1. Cr3B4 (Immm): HSE06 hybrid DFT (remark: in its own antiferromagnetic order) magnetization M 0.00 μ_B/atom
2. zircon gadolinium vanadate: r2SCAN+rVV10 (remark: in its own antiferromagnetic order) magnetization M 0.00 μ_B/atom